Relaxed structures from a DFT study of the reaction SiH3Cl* → SiH3* + Cl* on Si-terminated tetragonal WSi2(112) precovered with 9.6 CO per nm²

They can include metastable forms and reference structures, such as a clean host or a free molecule. Learned potentials proposed many of the starting structures, and made any amorphous part.

A slab (C12O12Si60W24), relaxed in rev-vdW-DF2 with the first 48 atoms held:
108
Lattice="12.8777 0 0 -3.2607 9.6582 0 0 0 25" pbc="T T F"
Si 3.079 3.092 6
Si 9.518 3.092 6
Si -0.154 6.311 6
Si 6.285 6.311 6
Si 3.051 9.531 6
Si 9.49 9.531 6
Si 5.51 2.3 6.67
Si 11.949 2.3 6.67
Si 2.276 5.519 6.67
Si 8.715 5.519 6.67
Si -0.957 8.739 6.67
Si 5.482 8.739 6.67
W 1.479 1.485 7.322
W 7.918 1.485 7.322
W 4.685 4.705 7.322
W 11.124 4.705 7.322
W 1.451 7.924 7.322
W 7.89 7.924 7.322
Si 3.887 0.671 7.973
Si 10.326 0.671 7.973
Si 0.654 3.89 7.973
Si 7.093 3.89 7.973
Si 3.86 7.109 7.973
Si 10.299 7.109 7.973
Si 3.085 3.098 8.643
Si 9.524 3.098 8.643
Si -0.148 6.317 8.643
Si 6.29 6.317 8.643
Si 3.057 9.537 8.643
Si 9.496 9.537 8.643
W 5.493 2.283 9.294
W 11.932 2.283 9.294
W 2.26 5.503 9.294
W 8.699 5.503 9.294
W -0.973 8.722 9.294
W 5.465 8.722 9.294
Si 1.462 1.468 9.946
Si 7.901 1.468 9.946
Si 4.668 4.688 9.946
Si 11.107 4.688 9.946
Si 1.435 7.907 9.946
Si 7.874 7.907 9.946
Si 3.893 0.676 10.616
Si 10.332 0.676 10.616
Si 0.66 3.896 10.616
Si 7.099 3.896 10.616
Si 3.866 7.115 10.616
Si 10.304 7.115 10.616
W 3.072 3.092 11.305
W -0.194 6.305 11.314
W 6.299 6.33 11.331
W 3.033 9.505 11.309
W 9.478 9.523 11.343
W 9.505 3.072 11.352
Si 2.172 5.602 11.825
Si 5.513 2.214 11.906
Si 11.933 2.262 11.866
Si 8.722 5.483 11.911
Si -0.961 8.729 11.944
Si 5.449 8.736 11.906
Si 4.855 4.668 12.403
Si 7.87 7.907 12.649
Si 1.523 1.491 12.654
Si 11.101 4.697 12.729
Si 7.902 1.473 12.76
Si 1.42 7.892 12.773
W 0.698 3.861 13.347
W 7.094 3.881 13.288
W 3.861 7.063 13.266
W 10.316 7.158 13.339
W 10.356 0.637 13.413
W 3.955 0.713 13.425
Si 3.05 4.539 13.8
Si -0.178 6.288 13.943
Si 3.15 9.532 13.911
Si 9.573 3.136 14.041
Si 6.218 6.246 14.007
Si 9.444 9.567 14.003
Si 4.885 2.954 14.383
Si 11.812 2.512 14.483
Si 8.499 5.692 14.489
Si 5.582 8.535 14.5
Si -0.983 8.837 14.608
Si 2.41 2.291 14.925
C 7.117 3.24 15.187
C 3.289 6.828 15.18
C 0.709 4.456 15.273
C 10.029 7.243 15.342
C 10.52 0.173 15.358
C 0.984 0.265 15.372
C 4.433 0.414 15.358
C 9.448 4.475 15.658
C -0.092 7.471 15.669
C 4.385 9.421 15.725
O 1.379 1.429 15.978
C 3.884 3.126 16.064
C 11.832 2.446 16.346
O 7.171 2.921 16.313
O 3.027 6.732 16.308
O 0.802 4.654 16.421
O 4.63 0.29 16.502
O 9.92 7.276 16.504
O 7.404 9.572 16.495
O 9.959 4.421 16.724
O 7.446 0.077 16.837
O 0.205 7.241 16.786
O 3.944 3.636 17.138
O 11.877 2.37 17.486
